| crystal | symmetry | case | theory | remark | result |
|---|---|---|---|---|---|
| PdSnSe3 | C2/m, #12 | - | r2SCAN+rVV10 | - | volume per atom 26.4 A^3/atom |
| Zr2Si2TeSe | P4mm, #99 | - | HSE06 | - | electronic density of states near the Fermi level (within about 0.2 eV) 0.103 states/eV per atom; G_VRH 55.92 GPa; aggregate Young's modulus Y (VRH) 129.8 GPa; elastic constant C11 216.3 GPa; elastic constant C12 52.15 GPa; elastic constant C13 39.61 GPa |
| lead bromide chloride (PbBrCl) | P21/m, #11 | - | optPBE-vdW | - | volume per atom 32.2 A^3/atom |
| Ga3Al2N3As2 | R3m, #160 | - | HSE06 | - | formation energy -0.35 eV/atom |
| 2H-YCuO2 | P63/mmc | +0.8% uniaxial strain along [0001] | HSE06 | - | volume per atom 15.4 A^3/atom |
| NiCuGa2 | I-4m2, #119 | - | HSE06 | - | bulk modulus B0 133 GPa |
| α-SnS | Pnma | - | PET-OMAD-S (machine-learned potential) | doubtful: it relaxed to a cell whose proportions differ from the given one's by over 8%; without LO-TO splitting | maximum zone-center phonon frequency (no LO-TO splitting) 276 1/cm |
| In6P4AsSb | P3m1, #156 | - | PET-OMAD-S (machine-learned potential) | without LO-TO splitting | maximum zone-center phonon frequency (no LO-TO splitting) 317 1/cm |